MgWO4·2H2O [P21/c] | r2SCAN | electron self-trapping energy 1.13 eV | electron polaron level below the CBM 2.44 eV | depth of the self-trapped electron level on W 2.44 eV
K3VO4·2H2O [I-42d] | r2SCAN | electron self-trapping energy 1.25 eV | electron polaron level below the CBM 2.74 eV | depth of the self-trapped electron level on V 2.74 eV
BaBe3O4 [P-62c] | r2SCAN | electron self-trapping energy 0.49 eV | electron polaron level below the CBM 1.62 eV
SrIF [P4/nmm] | r²SCAN+rVV10 (remark: no self-trapped carrier was found) | electron self-trapping energy 0.00 eV